amorphous In-Ga-Zn-O (In:Ga:Zn = 1:1:4), O atom (bonded to 1 Ga and 3 Zn; to 1 Ga and 2 Zn without the defect; 2.69 Å from the defect) at interstitial H (charge -1; as H on metal; nearest metals Zn at 1.9 Å, In at 1.9 Å, Zn at 2.2 Å, Zn at 2.5 Å and Zn at 3.2 Å)
functional: LAK on r2SCAN geometries
remark: such values missed their lab check; a learned potential made the glass; usually not the lowest form at this charge; includes a lasting rearrangement of the glass
quadrupole coupling C_Q of ¹⁷O: 3.45 MHz

SiH₂I₂(ads) → SiH₂I(ads) + I(ads) on Si-terminated RhSi(011), MnP structure with axes b < a < c, at an F precoverage of 10.1 nm⁻², cell cross-section 1.58 nm^2
functional: rev-vdW-DF2
remark: this method missed its lab check on clean surfaces' barriers; the layer has a lower arrangement that the search missed; the barrier may be too high, as the path starts above the reactants' lowest state; the surface itself rearranges; counts from the reactant's rearranged layer; the top may be too high, as its layer is in a higher form than the reactant's; may include a further rebuilding of the surface; the clean surface's value is doubtful
energy of the transition state less that on the clean surface, both relative to the gas: 2.08 eV

CH₃OH(ads) → CH₃O(ads) + H(ads) on chd-precovered (1.9 nm⁻²) Ru(0001), 1.59 nm² cell, chd: 1,3-cyclohexadiene
functional: harmonic transition-state theory on RPBE//rev-vdW-DF2
remark: the reactant is unbound in this method, so this means little
log10 of the forward rate constant in s⁻¹ (200 °C): 7.5
log10 of the forward rate constant in s⁻¹ (300 °C): 8.4
log10 of the forward rate constant in s⁻¹ (400 °C): 9.1

As vacancy close to the interface between Al₂O₃ and the As-terminated GaAs(001) surface, d = 0.7 Å from interface 1 on the GaAs side, upper GaAs (001) face with As termination contacting Al₂O₃, 2×Al + 2×Ga coordination
functional: HSE06
remark: one site in one model; the defect moves or rebonds away from this site
net spin moment (charge state 0): 1 μB
shortest distance across the vacancy, Ga-Ga (charge state 0): 2.44 Å
largest Hirshfeld spin of one atom, on Ga (charge state 0): 0.30 μB

amorphous gallium-zinc oxide (1:1 Ga:Zn), O atom (bonded to 2 Ga and 1 Zn; 3.24 Å from the defect) at interstitial H (charge -1; as a hydroxyl; nearest metals Zn at 2.2 Å, Zn at 2.5 Å, Ga at 2.7 Å, Ga at 2.8 Å and Ga at 3.0 Å)
functional: r²SCAN
remark: such values missed their lab check; a learned potential made the glass; metals trap two of the electrons; the sign means little, as η is near 1
quadrupole coupling C_Q of ¹⁷O: 3.37 MHz
field-gradient asymmetry η: 0.96

TiTaN2 (I41/amd), Be migration by the vacancy mechanism, an ordered alloy, on N's site, paired with a vacancy of N
functional: RPBE on r2SCAN geometries
remark: not checked against measurements
solute-vacancy binding energy (positive if they attract): 0.39 eV

bare (101̄0) surface of GaN, ordered monolayer of the phosphonic acid C6H2F5O3P (R-PO(OH)2 → RPO3H* + H*, R = pentafluorophenyl, H* on a surface anion), grafting density 2.43 molecules/nm², 2 per simulation cell
functional: rev-vdW-DF2
remark: this kind of calculation missed its lab check; such tilts were far too large; protons moved, so the layer isn't quite the equation's product
mean tilt of the tails from the surface normal: 38 degrees

amorphous In-Ga-Zn-O (In:Ga:Zn = 2:3:1), O atom (of a hydroxyl; neighbours Ga at 1.86 Å (which has 4 O), In at 2.11 Å (6 O); H at 1.023 Å; 1.02 Å from the defect) at interstitial H (charge +1; as a hydroxyl; nearest metals Ga at 2.3 Å, In at 2.6 Å, In at 2.7 Å, In at 2.9 Å and In at 2.9 Å)
functional: LAK with a full core hole on r2SCAN geometries
remark: such values missed their lab check; a learned potential made the glass
shift of the onset of the O K-edge absorption (relative to the same atom without the defect): 1.34 eV
shift of the centroid of the O K-edge absorption (relative to the same atom without the defect): 0.98 eV

Ge(001)-(2×1)-Cl surface, reaction SiH2Cl2(g) + Cl* → H* + SiHCl3(g) (exchange with a surface group; the two bonds swap partners) at a surface Ge atom, periodic surface cell, 2.56 nm²
functional: RPBE//r2SCAN+rVV10
remark: not checked against measurements
adsorption energy before reaction (negative if bound): 0.24 eV
reaction energy (from the separated reactants to the separated products): -0.37 eV
reaction energy (from the separated reactants to the adsorbed products, before desorption): 0.52 eV
desorption energy of the gaseous product: -0.89 eV

amorphous Al2O3 on amorphous InGaZnO4, O atom (bonded to 3 Ga at 1.88 to 1.98 Å; 2.3 Å from the defect's centre; 4.1 Å into the amorphous InGaZnO4 from the interface) at N on O's site with added H (charge +5; spin moment 1 μB; 3.7 Å into the amorphous InGaZnO4 from the interface) in a stack
functional: PBEsol ΔSCF on HSE06 geometries
remark: atoms' shifts narrowly missed their lab check; one small model of the interface; includes a wider rearrangement of the stack; an unsure alignment; atoms move off their sites
initial-state part of the O 1s shift (relative to the same atom without the defect): 1.09 eV
final-state (screening) part of the O 1s shift (relative to the same atom without the defect): 0.02 eV

Mn_3 cluster adsorbed on Al(111), lowest-energy 2D structure, lying flat
functional: r2SCAN+rVV10
shortest Mn-Mn distance within the cluster: 2.65 Å
shortest distance to a surface Al atom: 2.53 Å
net Hirshfeld spin moment on the cluster: 12.6 μB
adhesion energy against the free cluster frozen in this shape (positive if bound): 5.80 eV

4H-SiC, complex of a S-on-C substitution and an interstitial F atom, 4H polytype, charge 0, spin 1/2, on the hexagonal site of C, about Cs symmetry, nucleus: Si with 4 C at 1.88 to 1.92 Å, 5.79 Å from the atom with the most spin
functional: r2SCAN on HSE06 geometries
remark: probably depends on the cell's size
net spin on the atom (in its Voronoi cell): 0.008 electrons